First-principles data

crystal & symmetry & theory & result \\
\hline
monoclinic CaNTe & P2$_{1}$/c & r2SCAN+rVV10 & electron mass (at 3° from c) 0.96 m_e; electron mass (along b) 1.3 m_e; electron mass (at 3° from the normal to the bc plane) 5.9 m_e \\
kieserite-type MnSeO$_{4}$·H$_{2}$O & - & r2SCAN+U & elastic constant (C46) 5.9 GPa \\
orthorhombic CuCo$_{3}$Hf$_{4}$ & Pmm2 & r2SCAN meta-GGA & mean Bader basin volume (Hf) 14.5 Å³; mean Bader basin volume (Co) 17.7 Å³; mean Bader basin volume (Cu) 17.3 Å³ \\
Hf5Al11 & P4mm & r2SCAN meta-GGA & permittivity at 633 nm (ε1) 1.7; permittivity at 633 nm (ε2) 27 \\